First-principles data

LaRu3B2 in P6/mmm, #191; r2SCAN; superconducting gap parameter Δ: 0.53 meV; relative width of the superconducting gap distribution: 80 %; λL: 56 nm; ξ: 98 nm; renormalized Sommerfeld coefficient γ0(1 + λep): 15 mJ/(K² mol of formula units); sum of the spin-up and spin-down DOS at the Fermi energy: 0.61 per eV per atom